With r2SCAN meta-GGA, we obtain for CdCu2GeTeS3 [Cm] a Cu-projected ⟨ω_ph⟩ of 112 cm-1, a Cd-projected ⟨ω_ph⟩ of 95 cm-1, a Ge-projected ⟨ω_ph⟩ of 193 cm-1, a Te-projected ⟨ω_ph⟩ of 122 cm-1 and a S-projected ⟨ω_ph⟩ of 256 cm-1.
Calculations on the gallium sulfide Ga2S3 [Cm] with r²SCAN and r²SCAN+rVV10 yield an electronic dielectric constant of 4.93, an ε_ion of 3.20, a n of 2.22, a birefringence Δn of 0.126, an electronic zero-frequency reflectivity R(0) of 0.143 and a high-frequency polarizability α_∞ of 15.8 Å³ per formula unit. Experimentally, Ga2S3 (β, monoclinic, Cc) has a size of the birefringence of 0.0239 (single crystal). Experimentally, Ga2S3 (γ, F-43m) has an electronic permittivity of 5.8 (298 K, infrared reflectivity).
Calculations on the barium hafnium oxide Ba2HfO4 [I4/mmm] with r2SCAN meta-GGA yield an electronic dielectric constant of 4.07, an ε_ion of 25.0, a n of 2.02, a birefringence Δn of 0.026, an electronic zero-frequency reflectivity R(0) of 0.114 and a high-frequency polarizability α_∞ of 14.1 Å³ per formula unit.
Calculations on In5As3Se3 [Pmm2] with r²SCAN+rVV10 and r²SCAN (remark: signs depend on the cell's orientation) yield a piezoelectric strain coefficient d15 of -5.2 pC/N, a piezoelectric strain coefficient d24 of -11.8 pC/N, a piezoelectric strain coefficient d31 of 0.3 pC/N, a piezoelectric strain coefficient d32 of -1.1 pC/N and a piezoelectric strain coefficient d33 of -0.1 pC/N.